Calculated properties

When the ligand transfer Cl* + Zn(C2H5)2 → C2H5* + ZnCl(C2H5), which hands C2H5 to a top Zn atom (originally bonded to 4 Cl) on delta-ZnCl2 (100) (1.82 nm² surface cell) is calculated with r²SCAN+rVV10, the zero-point correction to the adsorption energy before reaction is 0.01 eV and the difference in zero-point vibrational energy between the separated products and the separated reactants is 0.00 eV. We ran HSE06 (partly with r²SCAN force constants) + T-matrix on substitutional Y on the Ga site in 3C-GaP (charge-neutral) (remark: not checked against measurements; from a small supercell, whose images affect the defect strongly) and found that its ν_res, lowest resonant scattering frequency of phonons, sharp or broad, from phase shifts is 1.9 THz. We ran DD-RSH-CAM on substitutional Ta on the In site in ordered In0.25Al0.75P (#215) (ordered alloy) and found that its upper limit of the stable charge-state range is 2 e. When Bi on Ge's site next to P on Ge's site in diamond-cubic Ge (Fd-3m) (net spin 0 μB at charge +2 and 1 μB at charge +1) is calculated with HISS (remark: one charge is never the lowest (negative U); the pair isn't bound at some charges; from an extrapolated curve; such barriers missed their lab check, and real ones can be far lower), the classical electron trapping barrier from configuration-coordinate potential energy curves, defect charge +2 before capture is 0.31 eV, the Marcus barrier for electron capture in charge state +2 is 0.13 eV and the Marcus barrier for hole capture in charge state +1 is 0.08 eV. When a free-standing (112) film of 7 cation layers cut from tetragonal (P42/nmc) Hf0.5Zr0.5O2 (indexed on a 3.6 × 3.6 × 5.2 Å cell, Hf and Zr in alternate planes, bare) is calculated with HSE06 on r²SCAN+rVV10 geometries (remark: not checked against measurements; it may have no barrier to the lower form; only metastable; the k-mesh can miss a band edge), the ionization energy (IE) on the side with the higher vacuum energy is 7.32 eV, the ionisation energy on the lower-vacuum-level side is 7.18 eV, the electron affinity Eea of the termination with the higher vacuum energy is 2.18 eV and the electron affinity of the surface with the lower vacuum level is 2.04 eV. When (001)-oriented polar orthorhombic Hf0.5Zr0.5O2 (space group Pca2_1) between short-circuited tantalum-terminated TaN(111) electrodes (8 cation planes thick, ordered alloy, rock-salt TaN strained to fit the film, abrupt single-domain model, polarization counted from cubic fluorite, with 1/2 O added for each outermost cation at its top interface, at the top electrode) is calculated with RPBE on r²SCAN+rVV10 geometries (remark: the same calculation in r2SCAN+rVV10 missed its lab check; an electrode reconstructed; includes any change in the interface's bonding), the electron barrier change ΔΦn upon polarization switching (away from the electrode minus toward it) is -0.40 eV. We ran r²SCAN+rVV10 on the ligand transfer F* + TiCl4 → Cl* + TiFCl3, which hands Cl to a top Al atom (originally bonded to 3 O and 3 F; already with 2 Cl in place of as many F) on fluorinated α-Al2O3(0001) with 15.3×10¹⁴ F/cm² (1.37 nm² surface cell) (remark: not checked against measurements; a surface atom is also pulled from its site; the product has a lower form) and found that its net reaction energy including product desorption, relative to the separated reactants is 2.33 eV and its E_des of the gaseous product is 1.35 eV. We ran r²SCAN on a Zn atom (neighbours O at 1.93 and 1.93 Å; H at 1.66 Å; nearest metal Zn at 2.58 Å; 1.64 Å from the defect) at an O vacancy holding one H (charge 0; as H on metal; the missing O was bonded to 1 In and 3 Zn; nearest metals Zn at 1.6 Å, In at 2.1 Å, Zn at 2.1 Å, Zn at 2.1 Å and Zn at 3.1 Å) in non-crystalline In-Zn oxide of metal composition In:Zn = 1:3 (remark: not checked against measurements; a learned potential made the glass; it may ionize in a larger cell; the isotropic part lacks core polarization; this form is never the stable one in HSE06) and found that its isotropic ⁶⁷Zn hyperfine coupling constant is 102 MHz, its smallest-magnitude principal value of the ⁶⁷Zn hyperfine tensor is 92.0 MHz, its intermediate-magnitude principal value of the ⁶⁷Zn hyperfine tensor is 96.0 MHz and its principal ⁶⁷Zn hyperfine coupling constant of largest magnitude is 119 MHz. We ran r²SCAN ΔSCF on substitutional Hg on the Ga site in CuAu-I ordered In0.5Ga0.5As (In and Ga in alternate (001) planes (the real alloy is mostly random), charge -1, atom: In with 4 As at 2.59 to 2.64 Å, 4.2 Å from the defect) (remark: such values missed their lab check, which had only other elements; one k-point can split like atoms by about 0.3 eV) and found that its In 3d binding energy shift with respect to the pristine bulk is -0.26 eV, its initial-state term of ΔEB(In 3d) (defective minus perfect crystal) is -0.26 eV and its final-state contribution to the In 3d core-level shift relative to the perfect crystal is 0.00 eV. When the complex formed by substitutional Al on the Hf site and substitutional Zr on the Hf site in m-HfO2 (charge 0, spin 1/2, about C1 symmetry, nucleus: Zr with 7 O at 2.05 to 2.42 Å, part of the defect, 4.75 Å from the atom with the most spin) is calculated with HSE06 (remark: a lower, rearranged state exists; the isotropic part is numerically unsure by about 3 MHz; the isotropic part lacks core polarization), the A(⁹¹Zr) principal value (smallest in magnitude) is 0.12 MHz, the ⁹¹Zr hyperfine interaction tensor eigenvalue of second-largest magnitude is -0.12 MHz and the A(⁹¹Zr) principal value (largest in magnitude) is 0.16 MHz. We ran r²SCAN on Sb on a Si site at the Si-terminated CoSi2(111)/N-terminated wurtzite AlN(000-1) coincidence interface (interfacial solute density of one atom per 1.10 nm², 9:13 surface cells in coincidence at 13.9°, AlN side strained by 0.7% and 0.7%) (remark: this method missed its lab check; an idealized interface, with no sites tried inside the AlN; the conductor would break within itself first) and found that its solute-induced change in the work of separation per solute atom in the Rice-Wang model, solute on the CoSi2 side after fracture (negative = embrittling) is -1.28 eV and its ΔW_sep (solute on the CoSi2 fracture surface) is -0.19 J/m2. When Si diffusion along the Σ13 (510)[001] symmetric tilt grain boundary in bcc Mo is calculated with PBEsol (remark: the same calculation in r2SCAN missed its lab check), the Q along [001] (formation + migration) is 2.45 eV. When perovskite (CaTiO3)_8 containing 1 Ca-site Na and 1 Ti-site Nb (space group P1, single quasi-random configuration, relaxed stress-free cell) is calculated with r²SCAN+rVV10 (remark: not checked against measurements), the ECoN(Na) is 7.3, the maximum displacement d_max of Na from its ideal site is 0.10 angstrom, the average Ti–ligand bond length is 1.950 angstrom, the shortest nearest-neighbour bond length at Ti sites is 1.843 angstrom, the ECoN(Ti) is 5.9 and the maximum displacement d_max of Ti from its ideal site is 0.11 angstrom. We ran r²SCAN on an O atom (bonded to 2 Ga and 1 Zn; 3.13 Å from the defect) at an O vacancy holding two H (charge +2; as one H on metal and a hydroxyl; the missing O was bonded to 2 In, 1 Ga and 1 Zn; nearest metals Zn at 2.0 Å, In at 2.2 Å, In at 2.3 Å, Ga at 2.5 Å and In at 3.4 Å) in amorphous In-Ga-Zn-O (In:Ga:Zn = 1:2:1) (remark: not checked against measurements; a learned potential made the glass; without the cell's charged background, about 0.2 eV higher per unit of positive charge; with the core hole its sign may differ) and found that its O 1s binding energy shift without final-state effects, relative to the O average in the defect-free film is -0.03 eV and its defect-induced initial-state shift in the O 1s binding energy of the same atom is 0.09 eV. When a freestanding 1.22-nm-thick (100)-oriented thin film of PtAl (#198) (10-atomic-layer slab, both sides Al/Pt-terminated and cleaved 0.92 Å above the next Al/Pt plane, top side covered by an ordered F overlayer (4.2 atoms nm⁻²), at 300 K, current parallel to the more conductive in-plane <100> axis) is calculated with PBEsol on rescaled r²SCAN geometries (remark: not checked against measurements), the ballistic conductance per unit width for a Fermi level shift of -0.2 eV is 5.56 G₀/nm, the ballistic conductance per unit width for a Fermi level shift of -0.1 eV is 3.72 G₀/nm, the ballistic conductance per unit width for a Fermi level shift of +0.1 eV is 4.46 G₀/nm and the ballistic conductance per unit width for a Fermi level shift of +0.2 eV is 4.50 G₀/nm. When the (CH3)3CNH2* → CH3C(CH2)(CH3)NH2* + H* step on ruthenium(0001) carrying 3.1 preadsorbed N,N'-dimethylacetamidinate (Me-amd) ligands per nm² (1.59 nm² cell, Me-amd: N,N'-dimethylacetamidinate) is calculated with rev-vdW-DF2 (remark: this method missed its lab check on clean surfaces' barriers; it binds differently on the clean surface; the clean surface's cell may differ in width), the transition-state energy relative to that on the clean surface, both referenced to the gas phase is 1.63 eV. When the reaction CHNH2* → CNH2* + H* on Al/Ru-terminated RuAl(110) is calculated with harmonic transition-state theory on RPBE//rev-vdW-DF2, the log10 kf(200 °C) in s⁻¹ is 10.6, the log10 kf(300 °C) in s⁻¹ is 11.1, the log10 kf(400 °C) in s⁻¹ is 11.4 and the common logarithm of the rate constant of the back reaction in s⁻¹ per site, at 300 °C and unit coverages is 2.0. When the band of the Al-O stretch of OH bonded to Al and In (2 modes per cell) at the reacting site before the step O-H* + O-AlMe2* → (O)2AlMe* + CH4 (earlier: AlMe3 monomer binds at O-H and loses Me as CH4) on a-InGaZnO4 terminated by OH at an areal density of 6.9 nm⁻² (cell area 1.2 nm²) is calculated with PBEsol (remark: not checked against measurements; one small patch, and a learned potential made the glass), the infrared intensity I⊥ (per cell, field perpendicular to the surface plane) is 11 km/mol. We ran PBEsol on the band of the antisymmetric N-H stretch of weakly hydrogen-bonded NH2 bonded to Si (4 modes per cell) at the reacting site before the step N-H* + HfCl4 → N-HfCl3* + HCl on β-Si3N4(0001) with 6.0 NH2/nm² and 6.0 NH/nm² (cell area 1.5 nm²) and found that its mean bond distance of the stretching bonds is 1.023 angstrom. When the reaction O-H* + O-SiHMe(OEt)* → (O)2SiHMe* + EtOH (later ligand exchange; following O-H* + SiHMe(OEt)2 → O-SiHMe(OEt)* + EtOH; the grafted Si is bonded to one O of the surface) on SiO2 (amorphous, OH coverage 4.1 nm⁻²) (1.45 nm² supercell) is calculated with RPBE//r²SCAN+rVV10 (remark: not checked against measurements; one patch of a glass that a learned potential made; the reference surface relaxed to a lower form), the reaction energy to the separated products is 0.30 eV, the reaction energy to the bound products, pre-desorption is 0.36 eV and the gaseous product desorption energy is -0.07 eV. We ran r²SCAN on an O atom (bonded to 2 In and 1 Ga; 3.85 Å from the defect) at an O vacancy (charge 0; the missing O was bonded to 3 Ga; nearest metals Ga at 1.5 Å, Ga at 1.5 Å, Ga at 2.4 Å, Ga at 3.0 Å and Ga at 3.0 Å) in amorphous In-Ga oxide (In:Ga = 1:2) (remark: not checked against measurements; a learned potential made the glass; with the core hole its sign may differ) and found that its O 1s binding energy shift without final-state effects, relative to the O average in the defect-free film is -0.29 eV and its defect-induced initial-state shift in the O 1s binding energy of the same atom is 0.03 eV. We ran HSE06 ΔSCF on r²SCAN geometries on the complex formed by substitutional Zn on the Ga site and a Ga self-interstitial in β-Ga2O3 (#12) (charge +2, on the Ga site with 4 O at 1.84 to 1.87 Å, atom: Zn with 4 O at 1.85 to 2.00 Å and 1 Ga at 2.45 Å, part of the defect) (remark: such values missed their lab check, which had only other elements) and found that its Zn 2p BE shift referenced to the zinc-on-gallium defect with charge -1 is 2.38 eV. When the reaction Si-H* + Zr(NEtMe)4 → Si-Zr(NEtMe)3* + HNEtMe (ligand exchange on a hydrogen-ended surface) on H-terminated Si(100)-(2×1) with one H per dimer atom (1.18 nm² supercell) is calculated with HSE06-D3(BJ)//r²SCAN+rVV10 (remark: not checked against measurements; the saddle covers only part of the step), the overall Ea (max. rise from any state to a later state, incl. desorption) is 0.48 eV. When the reaction AsH* → As* + H* (decomposition of an adsorbed fragment; the group's H moves to a surface Si atom that is two bonds from its site) bridging the two atoms of one dimer (Si and Si) on otherwise clean Si0.5Ge0.5(001)-2×1, strained to the lattice of Si (−2.0%) (2.36 nm² cell) is calculated with rev-vdW-DF2//r²SCAN+rVV10 (remark: r2SCAN+rVV10 missed its lab check on barriers; one random arrangement of the alloy), the activation energy is 0.53 eV and the Ea,rev is 0.60 eV. When the complex formed by substitutional F on the C site and a Si-on-C antisite in 4H-SiC (4H, q = -1, C1 defect symmetry) is calculated with PBEsol at r²SCAN's lattice (remark: the structure may be metastable in r2SCAN), the F-Si bond distance at the defect site is 1.630 angstrom. We ran RPBE on rescaled rev-vdW-DF2 geometries on Mo in place of one Ni atom 1.4 Å below the Al-terminated NiAl(100) surface (remark: the same calculation in rev-vdW-DF2 missed its lab check on pure metals) and found that its E_seg (vs. equivalent site 4.3 Å deep, negative when this site is preferred) is -0.73 eV. We ran r²SCAN molecular dynamics on one impact of a neutral 50 eV Ar atom on bare Cu(111) (incident at 75° from the normal, on a line that passes 1.76 Å from Cu at the top and 1.16 Å from Cu at the top, slab at 0 K, depths below the host's highest atom, negative above it) (remark: one trajectory, not a mean) and found that its potential energy gained by the system at time 0.8 fs is -0.03 eV, its potential energy gained by the system at time 5 fs is -0.03 eV, its potential energy gained by the system at time 9.2 fs is -0.03 eV, its potential energy gained by the system at time 13.4 fs is -0.02 eV, its potential energy gained by the system at time 17.6 fs is 0.00 eV and its potential energy gained by the system at time 21.8 fs is 0.03 eV. When the complex formed by substitutional Al on the Zr site and substitutional Ga on the Zr site in monoclinic ZrO2 (#14) (charge -1, spin 1/2, about C1 symmetry, nucleus: Zr with 7 O at 2.05 to 2.28 Å, 3.44 Å from the atom with the most spin) is calculated with HSE06 (remark: this charge is never the stable one; the isotropic part is numerically unsure by about 3 MHz; the isotropic part lacks core polarization), the A(⁹¹Zr) principal value (smallest in magnitude) is 1.65 MHz, the ⁹¹Zr hyperfine interaction tensor eigenvalue of second-largest magnitude is 2.28 MHz and the A(⁹¹Zr) principal value (largest in magnitude) is 2.58 MHz. We ran r²SCAN+rVV10 on O/Ir(111) with 7.9 O atoms nm⁻² adsorbed on the originally clean surface (0.76 nm² surface cell) (remark: from a provisional projection) and found that its initial-state average ICOHP of the back bonds to Ir left unbroken, for surface Ir that gains 1 added O neighbours is -1.53 eV and its mean ICOHP of remaining iridium–iridium back bonds after the modification at surface Ir attached to 1 added O is -1.36 eV. We ran optB88-vdW//rev-vdW-DF2 on MoOCl3 adsorbed on Si-terminated Mo3Si(110) precovered with 17.7 Si per nm² (1.35 nm² cell) (remark: the same calculation in rev-vdW-DF2 missed its lab check on clean surfaces; the surface itself rearranges; an adsorbed state may be short-lived; the search may have missed a lower arrangement of the layer) and found that its chemisorption or physisorption energy (negative if bound) is -2.83 eV and its shift in adsorption energy vs. the clean surface (positive if weaker) is 0.35 eV. When the complex formed by substitutional Al on the Ti site and substitutional Y on the Ti site in anatase (TiO2) (q = -1, S = 1/2, approximate Cs symmetry) is calculated with HSE06 (remark: this charge is never the stable one), the total spin-up minus spin-down population of the Al atoms is -0.01 electrons, the total spin-up minus spin-down population of the O atoms is 1.03 electrons, the total spin-up minus spin-down population of the Ti atoms is -0.03 electrons and the total spin-up minus spin-down population of the Y atoms is 0.00 electrons. We ran HSE06 on V_As + S near the Al2O3/In0.5Ga0.5As(001) interface with cation termination (2.0 Å beneath interface 1 in In0.5Ga0.5As, upper cation-terminated (001) In0.5Ga0.5As–Al2O3 interface) (remark: one site in one model) and found that its net spin magnetic moment in charge state +1 is 0.00 μB, its S–In bond length, the shortest bond of the S atom, in charge state +1 is 2.380 angstrom and its IAO partial charge on S (charge state +1) is -0.30 e.